Computed values

## orthorhombic ZrTa2Ga (space group Cmcm, #63)
DFT (r2SCAN) results
ε″ (interband, 3 eV): 13
ε″ (interband, 5 eV): 11

## cubic Nb6RhIr (space group Pm-3, #200)
DFT (r2SCAN) results
ε″ (interband, 0.5 eV): 100
ε″ (interband, 0.75 eV): 80
ε″ (interband, 1 eV): 64
ε″ (interband, 1.25 eV): 50
ε″ (interband, 1.5 eV): 51
ε″ (interband, 2 eV): 36